Simulation summary

- monoclinic scandium orthotantalate (ScTaO₄) in #14, -3.6% biaxial strain parallel to (001), zero out-of-plane strain: PBE (remark: doubtful) conduction-band effective mass 1.52 m_0
- cubic strontium tin oxide in #221: PBEsol conduction-band effective mass 0.20 m_0
- orthorhombic SrCaH₄ (strontium calcium hydride) in #31: PBEsol+D3(BJ) conduction-band effective mass 0.89 m_0
- Y3AlO6 in R3: PBEsol conduction-band effective mass 0.49 m_0
- cubic Ag₂SnBr₆ (silver tin bromide) in #225: PW91 conduction-band effective mass 0.46 m_0
- tetragonal lead(II) titanate in #99, (110) in-plane biaxial strain of -0.8%: PBEsol (remark: doubtful) conduction-band effective mass 0.82 m_0
- BiSc₂SbSe₄Te₂, ultrathin sheet, in-plane εxx = εyy = -1%: r2SCAN conduction-band effective mass 0.89 m_0
- cubic CsKSnCl₆ (cesium potassium tin chloride) in #216, uniaxial strain ∥ [001]: -2.4%: MS2 conduction-band effective mass 0.57 m_0
- hexagonal Ba₂H₃NO₆ in #189, uniaxial ε_[0001] = +2%, ε⊥ = 0: PBE+D4 conduction-band effective mass 4.07 m_0
- Li8MnO6 in R-3, at 2.5 GPa: r2SCAN conduction-band effective mass 3.05 m_0
- monoclinic YCu₂InO₄ (yttrium copper indium oxide) in #12: LDA conduction-band effective mass 0.52 m_0
- monoclinic GeTi₂O₆ in #5: r2SCAN conduction-band effective mass 1.98 m_0
- rhombohedral InAlS₃ (indium aluminum sulfide) in #167: optB86b-vdW conduction-band effective mass 0.13 m_0
- rhombohedral Pb₃VMnO₈ (lead vanadium manganese oxide) in #160: LDA+U (remark: doubtful) conduction-band effective mass 0.77 m_0
- MgZnS10 in C2/m, on the lattice of MgCdS10: PBE+D3(BJ) conduction-band effective mass 0.66 m_0
- cubic HfNF in #216: vdW-DF-C09 conduction-band effective mass 1.08 m_0
- orthorhombic Mo₂SSe₃ in #31: GFN1-xTB (tight binding) (remark: doubtful: it relaxed to a cell whose proportions differ from the given one's by over 8%) conduction-band effective mass 1.14 m_0
- tetragonal Sc₃Ge₂N₃O₄ in #119: SCAN conduction-band effective mass 0.95 m_0
- tetragonal AlGaP₂ (aluminum gallium phosphide) in #115: WC conduction-band effective mass 0.35 m_0
- monoclinic CaCH₂S₃Cl in #12: r2SCAN conduction-band effective mass 0.70 m_0
- 27R-carborundum in #160, (0001) in-plane biaxial strain of +2%: LDA conduction-band effective mass 0.37 m_0; vs measured: unstrained SiC (α, P63mc): electron mass = 0.6 m_e (averaged effective mass)
- K4CdP2 in R-3m, +1.6% uniaxial strain along [11-20]: r2SCAN conduction-band effective mass 0.29 m_0
- o-hafnium(IV) oxide in #29, (010) in-plane biaxial strain of +0.8%: PBEsol conduction-band effective mass 1.72 m_0
- hexagonal yttrium monoaluminate, uniaxial strain ∥ [1-100]: -2.4%: r2SCAN conduction-band effective mass 0.42 m_0
- monoclinic Ge₄SSe₂Te in #6, uniaxial strain ∥ [010]: -2.25%: LDA conduction-band effective mass 0.25 m_0
- orthorhombic scandium orthoniobate (ScNbO₄) in #65, (010) in-plane biaxial strain of -2.4%: PBE conduction-band effective mass 0.86 m_0
- orthorhombic CsRbAu₂O₄ (cesium rubidium gold oxide) in #38: PBEsol conduction-band effective mass 1.69 m_0
- iron trichloride (FeCl₃), ultrathin sheet: r2SCAN (remark: doubtful) conduction-band effective mass 3.07 m_0
- MoSSe in P-6m2, +6.75% shear strain between [11-20] and [1-100]: GFN1-xTB (tight binding) conduction-band effective mass 0.84 m_0
- MoSeTe, ultrathin sheet, uniaxial strain εyy = +1.5%, y in-plane and ⊥ shortest lattice vector: rSCAN conduction-band effective mass 0.55 m_0
- tetragonal SrPbTi₂O₆ (strontium lead titanium oxide) in #121: PBEsol+U (remark: doubtful) conduction-band effective mass 0.69 m_0
- monoclinic CdHgZn₂S₄ (cadmium mercury zinc sulfide) in #8, (100) in-plane biaxial strain of -2%: PBE conduction-band effective mass 0.12 m_0